Simulation summary

Task: estimate the ωB97X-D3(BJ) result for gaseous SiBr⁻ (triplet, anion of: bromosilylidyne radical).
Answer: d(Si–Br) 2.403 Å

Task: estimate the ωB97X-D3(BJ) result for the transition-state structure for vapor-phase formation of MoO₂(CH₃O)Br and SiBr(OSiH₃)₃ from MoO₂Br₂ and Si(OCH₃)(OSiH₃)₃ (singlet path; second reactant: a molecular model of a methoxy group; surface modeled: silica).
Answer: d(Si–Br) of the forming bond 2.31 Å and Si–Br Mayer bond order (forming bond) 0.78

Q: What does B3LYP-D4/C-PCM give for the intermediate in the aqueous cleavage of the Si-Br bond of Si(SiH3)3-Br (a cluster model of silicon after a halogen's etch) by NH3 (3 further explicit waters, etchant at 1 mol/L, associative path; at this point: adduct)?
A: The Si–Br_LG distance (LG: leaving group) is 2.975 Å, the internuclear separation R(Si–N) of the new bond is 1.932 Å and the angle θ between the newly formed bond and the bond to the leaving group (LG) is 176 degrees.

Task: estimate the ωB97X-D3(BJ) result for gaseous SiBr(OMe)2⁻ (singlet, anion of: bromodimethoxosilicon).
Answer: d(Si–Br) 2.551 Å, shortest Si–O bond length (central atom to ligand) 1.686 Å, longest centre–ligand distance r_max(Si–O) 1.713 Å, smallest Br–Si–O bond angle 94 degrees, max. bond angle Br-Si-O 98 degrees and angle between two Si–O bonds 98 degrees

Q: What does B3LYP-D4/C-PCM give for the intermediate in the aqueous cleavage of the Si-Br bond of SiH3-Br by water (helped by HF) (3 further explicit waters, etchant at 1 mol/L, associative path; at this point: adduct)?
A: The Si–Br_LG distance (LG: leaving group) is 2.712 Å, the internuclear separation R(Si–O) of the new bond is 1.856 Å and the angle θ between the newly formed bond and the bond to the leaving group (LG) is 177 degrees.

Task: estimate the B3LYP-D4/C-PCM result for the second transition state in the aqueous cleavage of the Si-Br bond of SiH(SiH3)2-Br (a cluster model of silicon after a halogen's etch) by acid hydrolysis with H3O⁺ (3 further explicit waters, etchant at 1 mol/L, associative path; at this point: Si-Br breaks and H transfer).
Answer: Si–Br_LG distance (LG: leaving group) 3.045 Å and modulus of the imaginary frequency ωi 541 cm-1

Task: estimate the ωB97X-D3(BJ) result for gaseous SiBr(OMe) (name: bromo(methoxo)silicon).
Answer: d(Si–Br) 2.284 Å, d(Si–O) 1.620 Å and θ(Br–Si–O) 103 degrees

Q: What does ωB97X-D3(BJ) give for the pre-reactive complex in the gas-phase insertion reaction of SiBr₄ with SiH₂ to give SiH₂BrSiBr₃ (singlet)?
A: The Si–Br distance (bond broken in the reaction) is 2.22 Å, the Mayer bond index of the Si-Br bond that the reaction cleaves is 1.07, the Si–Si distance (bond formed in the reaction) is 3.54 Å, the Mayer bond index for the Si-Si bond formed by the reaction is 0.05, the Si–Br distance (bond formed in the reaction) is 2.63 Å and the bond order (Mayer) of the Si–Br bond formed on going from reactants to products is 0.43.

Q: What does ωB97X-D3(BJ) give for the activated complex of the bimolecular gas-phase abstraction in which SiBr₄ and SiH₃ react to form SiBr₃ and SiH₃Br (doublet path)?
A: The breaking silicon–bromine bond distance is 2.40 Å, the Mayer bond order of the scissile silicon–bromine bond is 0.87, the d(Si–Br) of the forming bond is 2.57 Å and the Si–Br Mayer bond order (forming bond) is 0.56.

Q: What does ωB97X-D3(BJ) give for gaseous SiBrI⁺ (doublet, cation of: bromoiodosilylene)?
A: The d(Si–Br) is 2.121 Å, the d(Si–I) is 2.325 Å and the θ(Br–Si–I) is 123 degrees.

Task: estimate the B3LYP-D4/C-PCM result for the first transition state in the aqueous cleavage of the Si-Br bond of Si(SiH3)3-Br (a cluster model of silicon after a halogen's etch) by water (helped by NH4⁺) (3 further explicit waters, etchant at 1 mol/L, associative path; at this point: Si-O forms).
Answer: Si–Br_LG distance (LG: leaving group) 2.485 Å, modulus of the imaginary frequency ωi 51 cm-1, incipient Si–O bond length 2.293 Å and bond angle between the attacking and departing groups 178 degrees

Task: estimate the B3LYP-D4/C-PCM result for the second transition state in the aqueous cleavage of the Si-Br bond of Si(SiH3)3-Br (a cluster model of silicon after a halogen's etch) by water (helped by H3PO4) (3 further explicit waters, etchant at 1 mol/L, associative path; at this point: Si-Br breaks and 2 H transfers).
Answer: Si–Br_LG distance (LG: leaving group) 3.061 Å and modulus of the imaginary frequency ωi 589 cm-1

Q: What does B3LYP-D4/C-PCM give for the intermediate in the aqueous cleavage of the Si-Br bond of SiH2(SiH3)-Br (a cluster model of silicon after a halogen's etch) by F⁻ (3 further explicit waters, etchant at 1 mol/L, associative path; at this point: adduct)?
A: The Si–Br_LG distance (LG: leaving group) is 2.966 Å, the internuclear separation R(Si–F) of the new bond is 1.699 Å and the angle θ between the newly formed bond and the bond to the leaving group (LG) is 178 degrees.

Task: estimate the ωB97X-D3(BJ) result for the first-order saddle point on the gas-phase ligand-exchange pathway from TiBr₄ + SiCl₄ to TiBr₃Cl + SiBrCl₃ (singlet path).
Answer: d(Si–Br) of the forming bond 2.46 Å and Si–Br Mayer bond order (forming bond) 0.70

Q: What does ωB97X-D3(BJ) give for the initial complex formed between SiBr₄ and N₂H₄ in the gas phase before protolytic cleavage to SiBr₃NHNH₂ and HBr (singlet)?
A: The Si–Br distance (bond broken in the reaction) is 2.25 Å, the Mayer bond index of the Si-Br bond that the reaction cleaves is 1.10, the H–N distance (bond broken in the reaction) is 1.02 Å, the Mayer bond index of the H-N bond that the reaction cleaves is 0.97, the Si–N distance (bond formed in the reaction) is 2.04 Å and the bond order (Mayer) of the Si–N bond formed on going from reactants to products is 0.72.

Q: What does ωB97X-D3(BJ) give for the activated complex of the bimolecular gas-phase abstraction in which SiBr₄ and SiCl₃ react to form SiBr₃ and SiBrCl₃ (doublet path)?
A: The breaking silicon–bromine bond distance is 2.42 Å, the Mayer bond order of the scissile silicon–bromine bond is 0.79, the d(Si–Br) of the forming bond is 2.49 Å and the Si–Br Mayer bond order (forming bond) is 0.69.